DFT results

tetragonal P2Pd5Sr2 (space group P4/mmm, No. 123), neutral vacant Sr site (12-fold site), 36-atom cell / DFT-r2SCAN / mean outward shift of the defect site's first shell of neighbours -0.126 Å / largest shift of a host atom 0.134 Å
MoAl4 (space group Cm), Bi substituting for Al (site 1 of 7), 2.08% Bi / DFT-r2SCAN / density of states within about 0.4 eV of the Fermi level 0.269 states/eV per atom
monoclinic C2CaN2S2 (space group C2/c, No. 15) / DFT-PBEsol / theoretical band gap 3.28 eV
monoclinic ordered Hf0.5Zr1.5S3 (010) surface (space group C2/m, No. 12), 21.3 Å film / DFT-PBEsol / theoretical band gap 0.00 eV
cubic FeMnSnTa (110) surface (space group F-43m, No. 216), 8.6 Å film / DFT-r2SCAN / mean distance to the nearest neighbour 2.606 Å / distance between the film's outermost nuclei 7.621 Å / shortest distance between two atoms 2.535 Å
hexagonal Al3As2P (10-10) surface (space group P6_3mc, No. 186), 10.3 Å film / DFT-PBEsol / surface energy 0.75 J/m2
triclinic Cu5GePt4 (space group P-1, No. 2), neutral vacant Pt site (next to 7 Cu, 2 Ge and 3 Pt), 30-atom cell / optB88-vdW / density of states within about 0.4 eV of the Fermi level 0.337 states/eV per atom
Au2Sc2Zn3, (100) slab, about 9 Å thick (on the ordered crystal's own axes), with Ag for the outermost Au / DFT-r2SCAN / work function 3.59 eV